Simulation summary

Within HSE06 hybrid DFT, the Ge–Be complex (GeGa–BeGa) in β-gallium oxide (#12) is found to have a transition level above valence band (+1/0) of 0.84 eV and a transition level below conduction band (+1/0) of 3.34 eV.
Within r2SCAN meta-GGA, a dilute Mn dopant in L12 Pt3Ag (remark: it replaces Ag; with a chemical potential of -0.16 eV for the replaced atom) is found to have a heat of solution from its element of -2.21 eV.
Within HSE06 hybrid DFT, the (112) surface of CuNiCr2O8 (C2/m) (ending in O over 2 O, O and Cr, from the bulk band edges) is found to have an electron affinity of 5.83 eV.
The (105) facet of Ba2Ag2CoO2Se2 (#139) (top layer half a plane of O, then Ag) was studied in r2SCAN meta-GGA, where its surface energy equals 0.46 J/m2.
Within r2SCAN with HSE06 band edges, Sc on Mg's site in perovskite KMgF3 (Pm-3m) is found to have a unpaired electrons (charge +1) of 0.00 and a unpaired electrons (charge 0) of 1.
A Ge monovacancy (VGe) in Sr2AlGeP (#11) (at the chemical potential limit most favorable to the defect) was studied in r2SCAN+rVV10 with HSE06 band edges (remark: further charges may be stable), where its formation energy with Fermi level in mid gap equals 2.15 eV.
The (10-1) facet of Ca2ZrTiGe2O10 (#2) (top layer O, then Ti, from the bulk band edges) was studied in r2SCAN meta-GGA, where its electron affinity equals 3.48 eV.
The (001) surface of Y6As3PSe2 (C2/m) (ending in half a plane of As over Y and Se) was studied in r2SCAN meta-GGA, where its surface energy equals 1.39 J/m2.
Within DD-RSH-CAM, a Li atom occupying a Mg lattice site (LiMg) in MgHg2Se3 (#44) is found to have a transition level above valence band (0/-1) of 0.03 eV and a transition level below conduction band (0/-1) of 1.30 eV.
The (10-14) facet of CaAg4Sb2 (#166) (top layer Ag, then Ag and Sb) was studied in r2SCAN meta-GGA, where its outer atoms move out from slab middle (Ag) equals -0.42 Å.
Within r2SCAN meta-GGA, the (001) facet of Y4MgZn3 (#47) (top layer Y, then Zn) is found to have a work function of 3.39 eV.
Within HSE06 hybrid DFT, the (001) surface of CuMg2(PO4)2 (P-1) (ending in O over O and Mg, from the bulk band edges) is found to have an electron affinity of 4.30 eV.
Within r2SCAN with HSE06 band edges, a Cl atom occupying an O lattice site (ClO) in Mg6GeO8 (#225) (atomic position 24e: 0.23, 0, 0) (remark: further charges may be stable) is found to have a transition level above valence band (+1/-1) of 5.10 eV and a transition level below conduction band (+1/-1) of 1.08 eV.
Within PBE0, the vacancy–O complex (VCa–OF) in alpha-calcium fluoride (remark: O_F–v_Ca(-3) may not be converged; O_F–v_Ca can rearrange into a lower defect) is found to have a binding energy (positive if they attract) (O_F(-1) + v_Ca(-2) → O_F–v_Ca(-3)) of -1.77 eV.
The (110) facet of niobium tetratelluride (#130) (top layer 2 Te, then Te) was studied in r2SCAN+rVV10, where its surface energy equals 0.28 J/m2.
The (102) surface of Mg2HgCdS4 (I-42m) (ending in Mg2HgCdS4 over Mg2HgCdS4, from the bulk band edges) was studied in HSE06 hybrid DFT, where its electron affinity equals 4.19 eV.
Within r2SCAN with HSE06 band edges, Ge vacancy in MgGa2GeN4 (I-42m) (remark: further charges may be stable) is found to have a unpaired electrons (charge -2) of 2 and a unpaired electrons (charge -3) of 1.
Within r2SCAN+rVV10 with HSE06 band edges, Sr on Ag's site in Ag2Ga2TeSe3 (C2) (in the growth that favours it most) is found to have a formation energy with Fermi level in mid gap of 1.39 eV.
A F atom occupying an O lattice site (FO) in SrGa2Si2O8 feldspar (8f site at (0.14, 0.46, 0.39), most favorable growth conditions for the defect) was studied in r2SCAN with HSE06 band edges, where its formation energy with Fermi level in mid gap equals 0.71 eV.
A neutral Ga monovacancy (VGa) in KGa3 (#119) (Wyckoff position 8i (0.31, 0, 0.39), Ga-rich limit) was studied in r2SCAN meta-GGA, where its unrelaxed formation energy equals 1.56 eV.
Within r2SCAN meta-GGA, the (100) facet of Sc4In3Al (#123) (top layer half a plane of Sc, then In3Al) is found to have a tensile surface stress averaged over directions of 0.4 N/m.
A Nb atom occupying a Si lattice site (NbSi) in Mg2Si2As3P (#5) (at the chemical potential limit most favorable to the defect) was studied in r2SCAN with HSE06 band edges, where its formation energy with Fermi level in mid gap equals 2.41 eV.
Within HSE06 hybrid DFT, the (001) facet of hafnium titanate (#2) (top layer O, then O and Hf, from the bulk band edges) is found to have an electron affinity of 3.86 eV.
A neutral Bi monovacancy (VBi) in Bi8Se3 (#166) (Wyckoff 6c, x = 0, y = 0, z = 0.36, bismuth-rich) was studied in r2SCAN+rVV10, where its unrelaxed formation energy equals 1.06 eV and its change of net moment equals 0.0 μB.
A Si atom occupying a P lattice site (SiP) in HgPbP14 (#62) (4c site (0.09, 0.25, 0.39)) was studied in r2SCAN with HSE06 band edges (remark: further charges may be stable), where its emission width at 300 K (electron capture at charge 0) equals 0.29 eV.
Within RPA+ on HSE06's orbitals, interstitial Pd (Pd_i) diffusion in bulk 2H-molybdenum disulfide (net charge 0) (remark: The program warned of gap_may_close; this method missed its lab check) is found to have a migration barrier (within the (0 0 1) plane) of 0.58 eV.
Within HSE06 hybrid DFT, the (010) facet of NaCuZr2F11 (#2) (top layer F, then F and Zr, from the bulk band edges) is found to have an electron affinity of 4.69 eV.
Within r2SCAN with HSE06 band edges, a W atom occupying a Ta lattice site (WTa) in LaTa3O9 (#12) (atomic position 4i: 0.25, 0, 0.73) (remark: further charges may be stable) is found to have a unpaired electrons (charge +1) of 0.00 and a unpaired electrons (charge 0) of 1.
Within r2SCAN+rVV10 with HSE06 band edges, the H interstitial (H_i) in BiSb3Se6 (#11) (at the chemical potential limit most favorable to the defect) is found to have a formation energy with Fermi level at valence band top (charge +1) of 0.85 eV and a formation energy with Fermi level at valence band top (charge -1) of 1.97 eV.
A neutral N monovacancy (VN) in MgZn2N2 (#164) (nitrogen-rich environment) was studied in r2SCAN meta-GGA, where its unrelaxed formation energy equals 1.81 eV.
Within r2SCAN with HSE06 band edges, a S atom occupying an As lattice site (SAs) in Ca3Ge2As4 (#14) (atomic position 4e: 0.0, 0.56, 0.75) (remark: further charges may be stable) is found to have a transition level above valence band (+1/-1) of 0.95 eV and a transition level below conduction band (+1/-1) of 0.27 eV.
Within HSE06 hybrid DFT, the H–Al complex (H_i–Al_Si) in disilicon dinitride oxide (#36) is found to have a transition level above valence band (+1/0) of 0.04 eV, a transition level below conduction band (+1/0) of 6.57 eV, a transition level above valence band (0/-2) of 4.75 eV and a transition level below conduction band (0/-2) of 1.85 eV.